DFT results

gaseous n-C3F7, name: heptafluoropropyl radical / ωB97M-V without VV10//ωB97X-D3(BJ) / dipole moment 0.47 D
clean W(100), one impact of a neutral 8 eV He atom, incident along the normal, on a line that passes 1.45 Å from W at the top and 1.70 Å from W at the top, slab at 0 K / r²SCAN molecular dynamics (remark: not checked against measurements; one trajectory, not a mean) / KE of reflected He 7.28 eV / percentage of initial kinetic energy retained by the reflected helium 91.0 % / θ_f (scattered He, from normal) 26 deg / He scattering angle on reflection (0 = undeflected) 154 deg
3C-SiC, interstitial tungsten (W(i)) diffusion, path: the lowest for long-range travel, charge +1 / GGA-PBEsol (remark: not checked against measurements) / activation energy for migration 1.43 eV / migration volume ΔV_m = ∂E_m/∂P -2.6 Å³ / rate of change of the diffusion barrier with equibiaxial tensile strain in the (001) plane, lowest value over orientations 26 meV/% / strain derivative of the migration barrier for biaxial strain in the (001) plane (tensile positive), maximum over orientations 88 meV/% / minimum strain derivative of the migration barrier over orientations, uniaxial stress along [110] (tensile strain positive) -2 meV/% / highest change in migration barrier per unit tensile strain over all orientations, uniaxial stress along [110] 62 meV/%
gas-phase electron-impact dissociative ionization InClI2 + e⁻ → Cl⁺ + InI2 + 2e⁻ / r²SCAN-D4//ωB97X-D3(BJ) (remark: not checked against measurements) / thermodynamic threshold (T = 0 K) 16.57 eV
the aqueous cleavage of the Si-O bond of SiF2-O in the ring SiF2O(SiH2O)3 (a cluster model of SiO2) by water, 3 further explicit waters, in pure water, associative path / PBE0-D3(BJ)/SMD//B3LYP-D4 (remark: this method missed its lab check; the change with temperature is unreliable) / log10 of the pseudo-first-order Eyring rate constant per bond in s⁻¹ at 80 °C in pure water 4.4 / log10 of the pseudo-first-order Eyring rate constant per bond in s⁻¹ at 160 °C in pure water 4.3
TiBr4 adsorbed on Si-terminated C54-TiSi2(111) precovered with 8.8 Si per nm², 1.36 nm² cell / RPBE//rev-vdW-DF2 (remark: the same calculation in rev-vdW-DF2 missed its lab check on clean surfaces; an adsorbed state may be short-lived) / ΔE_ads relative to the clean surface (positive = weaker adsorption) -0.14 eV
the reaction CH2CH* → CH2C* + H* on N/Ti-terminated TiN(100) / rev-vdW-DF2 / stretched C-H bond length in the TS geometry (bond breaking) 1.78 Å / magnitude of the TS imaginary frequency with the slab atoms held fixed 699 1/cm / net Bader charge on the adsorbate in the activated complex -0.57 e / E_ZPE(TS) − E_ZPE(IS) -0.12 eV
InGaZnO4 in the amorphous state, O atom (bonded to 2 Ga and 1 Zn; 3.50 Å from the defect) at interstitial H (charge -1; as a hydroxyl; nearest metals Zn at 2.3 Å, Ga at 2.4 Å, Zn at 2.6 Å, Ga at 2.7 Å and Zn at 2.7 Å) / r²SCAN (remark: not checked against measurements; a learned potential made the glass; the structure isn't a minimum in HSE06; it may ionize in a larger cell; metals trap two of the electrons, and in HSE06 such forms are almost never as stable as charge +1; includes a lasting rearrangement of the glass; without the cell's charged background, about 0.2 eV higher per unit of positive charge; with the core hole its sign may differ) / initial-state O 1s core-level binding energy shift relative to the O average in the defect-free film 0.15 eV / initial-state O 1s core-level shift (CLS) from the same atom's binding energy in the pristine structure 0.04 eV